First-principles data

When Al on Hf's site next to interstitial H in HfO2 (Pca21) (charge +1, spin 1/2, about C1 symmetry, nucleus: Hf with 7 O at 2.04 to 2.23 Å, 2.04 Å from the atom with the most spin) is calculated with PBEsol on HSE06 geometries (remark: a lower, rearranged state exists; the electron may be partly the host's own; the isotropic part lacks core polarization), the ¹⁷⁷Hf Fermi contact hyperfine interaction is -19.8 MHz and the axial part (A∥ − A$_{iso}$)/2 of the ¹⁷⁷Hf hyperfine tensor is 0.28 MHz.